Computed values

CaHg2Cd2O4(OH)Cl (P6_3mc, no. 186) / HSE06+D3 / volume per atom 16.1 Å3/atom
HfZr2 (20-21) surface (P6/mmm, no. 191) / r2SCAN / E_vac − E_F 3.20 eV
Ca3Pb3Bi6Te16 (R-3m) / r2SCAN / crystal density 6.84 g/cm3 / energy above the convex hull of competing phases 63 meV per atom / energy of cohesion 2.91 eV atom⁻¹ / D(E_F) 0.65 per eV per atom
Hf2ZrN4 (Cmcm, no. 63) / r2SCAN / theoretical energy band gap 0.25 eV
SrPdO3 (Pbca, no. 61) / r2SCAN / volume per atom 13.6 Å3/atom
CaTh(AsO4)2 (I-4) / r2SCAN / volume per atom 12.4 Å3/atom
In2WO6 (P321), (10-11) surface, another cut / r2SCAN (remark: may be polar) / surface formation energy 1.49 J m-2
Li4MoO5 (I4) / r²SCAN+U / G 57 GPa / Young's modulus (Y) 137 GPa